compound & case & method & remark & result \\
\hline
Ru(0001), with a full layer of H in fcc hollows & reaction HfCp(NMe2)3 → Hf(NMe2)3* + C5H5* (HfCp(NMe2)3 = (cyclopentadienyl)tris(dimethylamido)hafnium), 1.01 nm² cell & rev-vdW-DF2//r2SCAN+rVV10 & r2SCAN+rVV10 missed its lab check on barriers; crowded by its periodic images & transition-state energy referenced to the reactants at infinite separation 1.01 eV \\
a-SiO$_2$ with a free-OH surface coverage of 1.4 groups/nm² & etch step (*O)SiF3 + HF(g) + H2O(g) → *OH + H2O(g) + SiF4(g) (HF breaking the last Si-O back bond, with H2O as the proton's relay; once the site has reacted with 2 HF), Si center with bond distances of 1.56, 1.57 and 1.58 Å to F and 1.59 Å to O before reaction, 1.59 Å bond cleaved, 1.45 nm² simulation cell & RPBE//r2SCAN+rVV10 & r2SCAN+rVV10 missed its lab check on barriers; a higher saddle may lie on the way; one patch of a glass that a learned potential made; one site of one small amorphous model; the saddle covers only a later part of the step; the surface is metastable, as it has a lower form & ΔE‡ measured from the separated reactants 0.51 eV \\
bare Mo(110) surface & reaction Mo(MeCp)(CO)2(NO) → O* + C8H7MoNO2* (Mo(MeCp)(CO)2(NO) = dicarbonyl(methylcyclopentadienyl)(nitrosyl)molybdenum) at a full inhibitor layer of bis(dimethylamino)dimethylsilane (bound by SiMe2(NMe2)2 → SiC6H17N2* + ½ H2; 2.0 per nm²), surface cell area 1.54 nm² & optB88-vdW//r2SCAN+rVV10 & not checked against measurements; from a constrained structure, not a true saddle; the inhibitors move aside, over an unknown barrier; the top may be a constrained point on the way into the layer & transition-state energy referenced to the reactants at infinite separation -0.43 eV; transition-state energy difference between the inhibited and uninhibited surfaces (inhibited − uninhibited, each at its best site) 5.55 eV \\
bare W(110) surface & reaction HfCl4 → HfCl3* + Cl* at a full inhibitor layer of 3-hexyne (bound by hexyne → C6H9* + ½ H2; 3.4 per nm²), surface cell area 1.48 nm² & optB88-vdW//r2SCAN+rVV10 & not checked against measurements; the top may be a constrained point on the way into the layer & transition-state energy referenced to the reactants at infinite separation 1.10 eV; activation barrier relative to the adsorbed state 1.68 eV; transition-state energy difference between the inhibited and uninhibited surfaces (inhibited − uninhibited, each at its best site) 3.55 eV \\